{"compound": "gaseous Mo(CO)5(PH3)", "system": "name: pentacarbonyl(phosphine)molybdenum", "method": "binary-encounter-Bethe (BEB) theory on Hartree-Fock orbitals with an ωB97M-V threshold", "remark": "not checked against measurements; Hartree-Fock's electronic state may differ from DFT's", "electron collisional ionisation rate coefficient in a Maxwellian plasma with kT_e = 2 eV [m³/s]": 1.3e-15, "electron collisional ionisation rate coefficient in a Maxwellian plasma with kT_e = 3 eV [m³/s]": 6.8e-15, "electron collisional ionisation rate coefficient in a Maxwellian plasma with kT_e = 5 eV [m³/s]": 3.3e-14, "electron collisional ionisation rate coefficient in a Maxwellian plasma with kT_e = 10 eV [m³/s]": 1.5e-13}
{"compound": "gaseous Fe(CO)(NO)2", "system": "name: carbonyldinitrosyliron", "method": "binary-encounter-Bethe (BEB) theory on Hartree-Fock orbitals with an ωB97M-V threshold", "remark": "not checked against measurements; its ionization threshold is unsure; Hartree-Fock's electronic state may differ from DFT's; spin-contaminated", "electron collisional ionisation rate coefficient in a Maxwellian plasma with kT_e = 2 eV [m³/s]": 2.1e-16, "electron collisional ionisation rate coefficient in a Maxwellian plasma with kT_e = 3 eV [m³/s]": 1.5e-15, "electron collisional ionisation rate coefficient in a Maxwellian plasma with kT_e = 5 eV [m³/s]": 9.7e-15, "electron collisional ionisation rate coefficient in a Maxwellian plasma with kT_e = 10 eV [m³/s]": 5.5e-14}
{"compound": "gaseous Rh(CO)(N2)", "system": "name: carbonyl(dinitrogen)rhodium", "method": "binary-encounter-Bethe (BEB) theory on Hartree-Fock orbitals with an ωB97M-V threshold", "remark": "not checked against measurements; Hartree-Fock's electronic state may differ from DFT's", "electron collisional ionisation rate coefficient in a Maxwellian plasma with kT_e = 2 eV [m³/s]": 4.8e-16, "electron collisional ionisation rate coefficient in a Maxwellian plasma with kT_e = 3 eV [m³/s]": 2.9e-15, "electron collisional ionisation rate coefficient in a Maxwellian plasma with kT_e = 5 eV [m³/s]": 1.6e-14, "electron collisional ionisation rate coefficient in a Maxwellian plasma with kT_e = 10 eV [m³/s]": 7.3e-14}
{"compound": "gaseous InF3(OMe2)", "system": "name: (dimethyl ether)trifluoroindium", "method": "binary-encounter-Bethe (BEB) theory on Hartree-Fock orbitals with an ωB97M-V threshold", "remark": "not checked against measurements", "electron collisional ionisation rate coefficient in a Maxwellian plasma with kT_e = 2 eV [m³/s]": 4.6e-17, "electron collisional ionisation rate coefficient in a Maxwellian plasma with kT_e = 3 eV [m³/s]": 6.6e-16, "electron collisional ionisation rate coefficient in a Maxwellian plasma with kT_e = 5 eV [m³/s]": 7e-15, "electron collisional ionisation rate coefficient in a Maxwellian plasma with kT_e = 10 eV [m³/s]": 5.4e-14}